crystal; symmetry; case; method; remark; substitution energy E_sub [eV]
Mg3BN3; P4/mmm; Mn atom occupying a B lattice site, 1 out of 8; PBEsol; -; 3.04
Hg4Zn3Se2Te5; Cm; Ga atom occupying a Hg lattice site (site 3 of 4), 1 out of 12; r²SCAN+D3(BJ)-ATM+SOC; doubtful: it includes the strain energy of another functional's geometry; -0.02